Computed values

When Co1 Mn1 O6 Sn2 [R3, #146] is calculated with rSCAN (remark: not the ground state; doubtful), the DOS within ~0.4 eV of EF is 0.053 states/eV per atom and the electron spin polarization in an energy window around EF is 54.91 %.
When a nitrogen-on-carbon substitution (next to 4 Hf and 2 V) in C4 Hf2 Nb1 V1 [Pmmm, #47] (12.5% N-doped) is calculated with vdW-DF-cx, the DOS within ~0.4 eV of EF is 0.323 states/eV per atom.
We ran DFT-PBEsol on a scandium-on-niobium substitution in C2 Nb1 Si1 [P6₃mc, #186] (1-in-8 replacement) and found that its DOS within ~0.4 eV of EF is 0.342 states/eV per atom.
We ran DFT (LDA) on a boron-on-carbon substitution (4-fold site) in a sheet of C2 Pb3 Si1 (1-in-8 replacement) and found that its DOS within ~0.4 eV of EF is 0.289 states/eV per atom.
When Ni1 Pt1 Si2 [P4mm, #99] is calculated with optB88-vdW, the DOS within ~0.4 eV of EF is 0.258 states/eV per atom.
We ran DFT (LDA) on TaMoTe4 [P-6m2] and found that its DOS within ~0.4 eV of EF is 0.447 states/eV per atom.
When a neutral oxygen vacancy (site 1 of 4) in Ba2 Cu2 La1 O7 Tl1 [Pmm2, #25] (supercell size: 26 atoms) is calculated with DFT-r2SCAN, the DOS within ~0.4 eV of EF is 0.121 states/eV per atom.
We ran DFT (LDA) on MoReS4 [Pmma] and found that its DOS within ~0.4 eV of EF is 0.411 states/eV per atom.
When Ba4 Fe1 O12 Ta2 Ti1 [I4/mmm, #139] is calculated with DFT-PBEsol, the DOS within ~0.4 eV of EF is 0.177 states/eV per atom, the electron spin polarization in an energy window around EF is -85.10 %, the maximum spin magnetic moment on a single atom is 3.699 μ_B and the mixing energy relative to Ba₂FeTaO₆ and Ba₂TiTaO₆ in the P4/mmm structure is -25.69 meV per atom.
We ran DFT-PBEsol on Ga substituting for Pd in Li2CdPd [Fm-3m] (1 in 8) and found that its DOS within ~0.4 eV of EF is 0.313 states/eV per atom.
When a germanium-on-silicon substitution (4-fold site) in Co1 Ni1 Si4 [R3̄m, #166] (25% Ge-doped) is calculated with DFT (LDA), the DOS within ~0.4 eV of EF is 0.214 states/eV per atom.
When a hafnium-on-scandium substitution in Ir7 Sc4 Si6 [Im3̄m, #229] (1-in-8 replacement) is calculated with DFT (LDA), the DOS within ~0.4 eV of EF is 0.426 states/eV per atom.
When GaAlNAs [R3m] is calculated with DFT-r2SCAN, the DOS within ~0.4 eV of EF is 0.125 states/eV per atom.
When a 2D form of Re2 S6 W1 is calculated with DFT-PBEsol (remark: doubtful), the DOS within ~0.4 eV of EF is 0.718 states/eV per atom.
We ran DFT-PBE on Ni3Fe4Pd2Co3 [P321] and found that its DOS within ~0.4 eV of EF is 1.024 states/eV per atom, its electron spin polarization in an energy window around EF is -66.46 %, its maximum spin magnetic moment on a single atom is 2.769 μ_B and its mixing energy relative to NiFe₂Co and NiPd₂Co in the P6̄m2 structure is -24.65 meV per atom.
We ran DFT-r2SCAN on a boron-on-carbon substitution in tetragonal LaC₂ [I4/mmm, #139] (1-in-16 replacement) and found that its DOS within ~0.4 eV of EF is 0.308 states/eV per atom.
We ran DFT-PBEsol on a neutral titanium-on-silicon antisite defect in Si1 Ti1 [Cmmm, #65] (supercell size: 32 atoms) and found that its DOS within ~0.4 eV of EF is 0.661 states/eV per atom.
We ran PW91 on beta-brass (CuZn) and found that its DOS within ~0.4 eV of EF is 0.239 states/eV per atom.
When a titanium-on-hafnium substitution in Co7 Ge6 Hf4 [Im3̄m, #229] (12.5% Ti-doped) is calculated with PBE+rVV10L, the DOS within ~0.4 eV of EF is 0.483 states/eV per atom.
When an arsenic-on-sulfur substitution (site 2 of 2) in Cd4 S3 Se1 [R3̄m, #166] (1-in-12 replacement) is calculated with DFT-r2SCAN, the DOS within ~0.4 eV of EF is 0.163 states/eV per atom.
We ran DFT (LDA) on a lead-on-gallium substitution (3-fold site) in Al2 As1 Ga2 N3 [Cm, #8] (25% Pb-doped) and found that its DOS within ~0.4 eV of EF is 0.151 states/eV per atom.
We ran DFT-PBE on a neutral antimony vacancy (site 5 of 5) in Al1 Sb1 [P1, #1] (supercell size: 30 atoms) and found that its DOS within ~0.4 eV of EF is 0.418 states/eV per atom.
When a tungsten-on-tantalum substitution in a sheet of Pd1 S6 Ta2 (25% W-doped) is calculated with DFT-PBEsol, the DOS within ~0.4 eV of EF is 0.179 states/eV per atom.
We ran WC on a copper-on-lithium substitution in Au1 Ga1 Li1 [F4̄3m, #216] (25% Cu-doped) and found that its DOS within ~0.4 eV of EF is 0.408 states/eV per atom.
When a magnesium-on-zinc substitution (12-fold site) in Sr1 Zn13 [Fm3̄c, #226] (1-in-26 replacement) is calculated with DFT-PBEsol, the DOS within ~0.4 eV of EF is 0.163 states/eV per atom.
When C1 Si3 [P4̄m2, #115] (+1.2% biaxial strain in the (001) plane) is calculated with GFN1-xTB (tight binding), the DOS within ~0.4 eV of EF is 0.194 states/eV per atom.
When a neutral Ru-on-Rh antisite in Ru3Rh [P-6m2] (36-atom cell) is calculated with r2SCAN+SOC, the DOS within ~0.4 eV of EF is 0.844 states/eV per atom.
We ran DFT-r2SCAN on a sulfur-on-carbon substitution (next to 2 Cr, 3 Ti and 1 V) in C4 Cr1 Ti4 V1 [P1̄, #2] (1-in-12 replacement) and found that its DOS within ~0.4 eV of EF is 0.554 states/eV per atom.
When hP12-WB₂ is calculated with WC, the DOS within ~0.4 eV of EF is 0.274 states/eV per atom.
We ran DFT-r2SCAN on an aluminum-on-silicon substitution in Ti₃C₂Si MAX phase (1-in-8 replacement) and found that its DOS within ~0.4 eV of EF is 0.293 states/eV per atom.
When an antimony-on-niobium substitution in C2 Nb1 Ta1 [P6̄m2, #187] (1-in-8 replacement) is calculated with DFT-PBE (remark: doubtful), the DOS within ~0.4 eV of EF is 0.349 states/eV per atom.
When substitutional silver in Sc [Fm3̄m, #225] (1-in-27 replacement) is calculated with DFT-PBEsol (remark: doubtful: the k-mesh, or the interpolation on it, may be too coarse), the DOS within ~0.4 eV of EF is 1.772 states/eV per atom.